Calculated properties

Compound & Case & Functional & e²qQ/h (⁹¹Zr) [MHz] & net unpaired spin inside the atomic Voronoi polyhedron [electrons] \\
\hline
monoclinic zirconium oxide & N_O–N_O complex, charge +3, spin 1/2, on the O site with 3 Zr at a mean 2.09 Å and the O site with 3 Zr at a mean 2.09 Å, about C1 symmetry, nucleus: Zr with 5 O at 2.01 to 2.13 Å and 2 N at 2.30 to 2.36 Å, 2.3 Å from the atom with the most spin & r2SCAN on HSE06 geometries & 53.3 & 0.081 \\